Task: estimate the LDA result for a neutral carbon monovacancy (next to 2 Nb and 3 Ta) in NbTaC2 (space group P-6m2) (32-atom supercell).
Answer: mean outward shift of the defect site's first shell of neighbours 0.002 Å and largest shift of a host atom 0.098 Å

Task: estimate the PBE result for a neutral tellurium monovacancy (site 4 of 4) in indium(III) telluride (space group Immm) (30-atom supercell).
Answer: mean outward shift of the defect site's first shell of neighbours 0.058 Å and largest shift of a host atom 0.179 Å

Task: estimate the PBEsol result for a neutral Nb vacancy in ilmenite-type LiNbO3 (space group R-3) (40-atom cell).
Answer: mean outward shift of the defect site's first shell of neighbours 0.335 Å and largest shift of a host atom 0.544 Å

Task: estimate the PBE result for a neutral strontium monovacancy in strontium titanate (space group P4mm) (40-atom supercell).
Answer: mean outward shift of the defect site's first shell of neighbours 0.080 Å and largest shift of a host atom 0.099 Å

Q: What does PBEsol give for a neutral titanium monovacancy in RuVTiC (space group P-3m1) (32-atom supercell)?
A: The mean outward shift of the defect site's first shell of neighbours is 0.022 Å and the largest shift of a host atom is 0.116 Å.

Q: What does r²SCAN give for a neutral tin antisite on the silicon site (next to 2 C) in SnSi3CGe3 (space group Pmm2) (32-atom supercell) (remark: doubtful: a label or description may not fit the structure that was computed)?
A: The mean outward shift of the defect site's first shell of neighbours is 0.296 Å.

Task: estimate the PBE result for a neutral silicon antisite on the tantalum site (site 2 of 2) in TaSiC2 (space group P3m1) (32-atom supercell).
Answer: mean outward shift of the defect site's first shell of neighbours -0.193 Å and largest shift of a host atom 0.214 Å

Task: estimate the r2SCAN+D3(BJ) result for a neutral molybdenum monovacancy (site 1 of 2) in Mo2Ta2SSe7 (space group P3m1) (36-atom supercell).
Answer: mean outward shift of the defect site's first shell of neighbours 0.060 Å and largest shift of a host atom 0.106 Å